First-principles data

| Compound | Space group | Functional | Result |
|---|---|---|---|
| Bi₄ZrScCa₂ | P2/m, #10 | r2SCAN+rVV10 | real part of the relative permittivity at 633 nm 3.0; Im(ε) at 633 nm 9.1 |
| orthorhombic yttrium cobaltite | - | r2SCAN+U | B/G 1.97; longitudinal wave velocity 7.60 km s⁻¹; transverse speed of sound 4.18 km s⁻¹; mean sound velocity vm 4.66 km s⁻¹; Debye temperature TD 639 K; theoretical minimum κL 1.9 W/m·K |
| Au2SnS3 | Cmc21 | r2SCAN+rVV10 | Vzz at the Sn nucleus 6.33 ×10²¹ V/m²; EFG asymmetry (Sn) 0.22 |
| YNiZnGa2 | I-4m2 | r²SCAN | absorption cross section per unit volume of a small sphere in water from 400 to 700 nm 20 μm²/μm³; absorption cross section per unit volume of a small sphere in water from 700 to 1350 nm 7.1 μm²/μm³ |
| Al₃Zn₅Y₂ | Ibam, #72 | r²SCAN | reflectance at 450 nm 52 %; reflectance at 550 nm 52 %; reflectance at 633 nm 52 %; reflectance at 650 nm 53 % |
| Gd2Co2Br | P-6m2 | r²SCAN | average volume per atom 22 Å³ per atom |
| MgBa₂S₃ | Pnma, #62 | r2SCAN+rVV10 | bandgap pressure coefficient αP -36.7 meV/GPa; computed dE_g/d ln V 1.74 eV; computed hydrostatic deformation potential of the lowest direct gap (dE/d ln V) 1.74 eV; incompressibility K 47.4 GPa |
| WNiZn₂O₆ | P2₁/c, #14 | r2SCAN+U | energy offset ΔE to the next same-spin valence band 0.00 eV |
| RbVS₂O₈ | P3̄, #147 | HSE | maximum absolute site-projected moment within V spheres 1.58 μ_B |
| SrCu2 | P6/mmm | r²SCAN | reflectance at 450 nm 49 %; reflectance at 550 nm 51 %; reflectance at 633 nm 53 %; reflectance at 650 nm 54 % |
| ordered Mg₀.₅Hg₀.₅Se | P3m1, #156 | r2SCAN+rVV10 | hole eff. mass (ab plane) 1.8 mₑ; c-axis hole effective mass 1.4 mₑ |
| RuUH₅ | Immm, #71 | r²SCAN | product of resistivity and electron mean free path along the least favourable axis 335 ×10⁻¹⁶ Ω m² |
| ZrY₂K₂S₆ | C2/m, #12 | r2SCAN+rVV10 | effective electron mass in the b direction 0.51 mₑ; electron eff. mass (2° off the (100) normal) 0.82 mₑ; electron effective mass along a direction 2° from [001] 1.6 mₑ |
| Rb2PtTeSe | Imm2 | r2SCAN+rVV10 shifted to the HSE06 gap | long-wavelength refractive index 2.43; clamped-ion dielectric permittivity ε(∞) 5.93; real refractive index (589 nm) 2.70; birefringence in the long-wavelength limit 0.711; double refraction for 589 nm light 1.025; direct-transition absorption onset at α = 1 × 10⁴ cm⁻¹ 2.56 eV |
| Y2Co5Zn5 | Pmmm | r²SCAN | yttrium 4d occupation number per atom 2.6; DOS-weighted average of E − EF over occupied Y 4d states -2.58 eV; cobalt 3d occupation number per atom 7.9; DOS-weighted average of E − EF over occupied Co 3d states -2.30 eV; zinc 3d occupation number per atom 9.9; DOS-weighted average of E − EF over occupied Zn 3d states -7.60 eV |
| tetragonal lithium manganese(III) oxide | I4₁/amd, #141 | r2SCAN+U | Vzz at the Li nucleus 0.095 ×10²¹ V/m²; EFG asymmetry (Li) 0.79; magnitude of CQ(Li) 0.091 MHz; Li NQR frequency ν_NQR (highest line) 0.050 MHz; Vzz at the Mn nucleus -1.59 ×10²¹ V/m²; EFG asymmetry (Mn) 0.42 |